Tl₂MgSnTe₄ (thallium magnesium tin telluride) (space group I4̄2m) (temperature: 300, mass of: Tl, mass: 132.9) was studied in Boltzmann equation in PET-MAD, on a structure that the potential relaxed and DFT didn't, with Tl's mass set to 132.9, where its mean relative phonon linewidth at room temperature (BTE, machine-learning potential, one element's mass changed) equals 16.1 %.